Calculated properties

Within DFT (PBEsol), the GaAlSb2 (11-20) surface in R3m (6.5 Å slab) is found to have a specific surface energy of 0.62 J/m^2.
Within SevenNet-l3i5 (machine-learned potential), PtCo2NiAl4 in P4/mmm is found to have a ΔHf of -0.74 eV atom⁻¹.
Within DFT-LDA, a sheet of Fe2AsCl in P4mm (3 layers) (remark: doubtful) is found to have a workfunction of 4.82 eV.
Within HSE06 hybrid DFT, MgIn2TiN4 in P-6m2 is found to have a theoretical bandgap energy of 1.29 eV.
As_S (site 3 of 5) in Zn6S5Se in P3m1 (on 1 of 20 sublattice sites) was studied in PBE+D3 (remark: doubtful: it includes the strain energy of another functional's geometry), where its substitutional energy equals 2.69 eV.
HfSnO4 in Cmmm was studied in DFT (PBE) (remark: doubtful: it includes the strain energy of another functional's geometry), where its ΔHf equals -2.59 eV atom⁻¹.
the PbSnS2 (1 0 0) surface in C2/m (14.4 Å slab) was studied in DFT (PBE) (remark: doubtful: the k-points may have missed a band edge, or a crossing of bands), where its E_vac − E_VBM equals 4.16 eV.
Within DFT (PBEsol), the (10-10) surface plane of Mn2P (dimanganese phosphide) in P-62m (15.6 Å slab) is found to have an average distance from each atom to its closest neighbor of 2.285 Å, a height difference between the highest and lowest nuclei in the film of 14.17 Å and a smallest interatomic separation of 2.219 Å.